| Formula | Symmetry | Functional | Formation enthalpy [eV per atom] |
|---|---|---|---|
| Na15Ba12PdAs16 | #8 | r²SCAN+rVV10 | -0.96 |
| Ca3NbV12O32 | #12 | r²SCAN+U | -2.60 |
| NbSeCl3 | P2/c | r²SCAN+rVV10 | -1.40 |
| cubic SrVO3 | Pm-3m | r²SCAN+U | -2.94 |
| ScMnPt2 | I4/mmm | r2SCAN | -1.01 |
| In3Te2 | R-3m | r2SCAN | -0.34 |
| TaSe4 | #15 | r²SCAN+rVV10 | -0.57 |
| Rb2BaNb2O7 | #139 | r2SCAN | -2.86 |
| ScIr5 | #65 | r2SCAN | -0.42 |
| V2AlN | P63/mmc | r2SCAN | -0.90 |
| Ag3Cd | #139 | r2SCAN | -0.05 |
| Li4MgSb2 | R-3m | r²SCAN+rVV10 | -0.67 |